At the r2SCAN meta-GGA level, MnV$_{4}$Se$_{8}$ (#216) shows an isochoric specific heat at 298 K of 0.340 J/(g K).

According to r2SCAN meta-GGA, ZnSiAsP (Cc) has an isochoric specific heat at 298 K of 0.434 J/(g K).